{"compound": "freestanding (101)-oriented tetragonal Hf₀.₅Zr₀.₅O₂ (P42/nmc) thin film with a thickness of 6 cation layers", "system": "hkl relative to a 3.6 Å × 3.6 Å × 5.2 Å cell, alternating Hf and Zr cation planes, each surface covered with 2 H₂O per 45 Å² cell", "method": "one-shot HSE06 on r²SCAN+rVV10 orbitals and geometries", "remark": "not checked against measurements; sensitive to the arrangement of H", "ionisation energy change ΔIE from the bare film (bulk band-edge reference, two-face average) [eV]": -0.53}
{"compound": "freestanding anatase-phase (I41/amd) TiO₂ nanosheet with (001) faces and 6 cation layers", "system": "2×2 in-plane cell, uptake of 1 H₂O per face per 57 Å²", "method": "one-shot HSE06 on r²SCAN+rVV10 orbitals and geometries", "remark": "not checked against measurements; sensitive to the arrangement of H", "ionisation energy change ΔIE from the bare film (bulk band-edge reference, two-face average) [eV]": -0.13}
{"compound": "m-ZrO₂ (100) slab in vacuum (P21/c, 6 cation layers)", "system": "with 2 adsorbed NH₃ per face in a 28 Å² surface unit cell", "method": "one-shot HSE06 on r²SCAN+rVV10 orbitals and geometries", "remark": "not checked against measurements; sensitive to the arrangement of H", "ionisation energy change ΔIE from the bare film (bulk band-edge reference, two-face average) [eV]": -3.28}
{"compound": "freestanding (001)-oriented tetragonal HfO₂ (P42/nmc) thin film with a thickness of 6 cation layers", "system": "indexed in a 3.6 × 3.6 × 5.2 Å basis, double-sided HCl adsorption, 2 per side per 25 Å² cell", "method": "one-shot HSE06 on r²SCAN+rVV10 orbitals and geometries", "remark": "not checked against measurements; sensitive to the arrangement of H", "ionisation energy change ΔIE from the bare film (bulk band-edge reference, two-face average) [eV]": 0.89}
{"compound": "freestanding (110) film of cubic-phase CeO₂ (fluorite, space group Fm-3m) with a thickness of 8 cation layers", "system": "2 × (O → NH) per face per cell, cell area 42 Å²", "method": "one-shot HSE06 on r²SCAN+rVV10 orbitals and geometries", "remark": "not checked against measurements; sensitive to the arrangement of H", "ionisation energy change ΔIE from the bare film (bulk band-edge reference, two-face average) [eV]": 0.01}